First-principles data

orthorhombic Ba3CaTe2Se2 (space group Cmmm) was studied in PBEsol+D3(BJ) (remark: doubtful: it includes the strain energy of another functional's geometry), where its mixing energy relative to Ba3CaSe4 and Ba3CaTe4 in the Cmmm structure equals 52.37 meV per atom.